Task: estimate the RPBE//rev-vdW-DF2 result for the reaction Ir(acac)(CO)2* + O* → Ir(CH3C(O)CC(CH3)O)(CO)2* + OH* on Ir(111) (acac: acetylacetonate) (remark: this method puts whole depositions too far uphill).
Answer: reaction energy (each species adsorbed separately) 0.51 eV

Q: What does optB88-vdW//rev-vdW-DF2 give for *CHCHCHCHCCHC + *O → *CCHCHCHCCHC + *OH on Ni(111) (remark: not checked against measurements)?
A: The reaction energy (each species adsorbed separately) is 0.09 eV.

Task: estimate the optB88-vdW//rev-vdW-DF2 result for the dissociation step *Al(CH3)F2 → *AlF2 + *CH3 on the (211) facet of Rh (remark: this method puts whole depositions too far uphill).
Answer: reaction energy (each species adsorbed separately) -0.48 eV

Q: What does rev-vdW-DF2 give for *H2O + *Br → *HBr + *OH on Mo(110) (remark: not checked against measurements)?
A: The reaction energy (each species adsorbed separately) is 1.12 eV.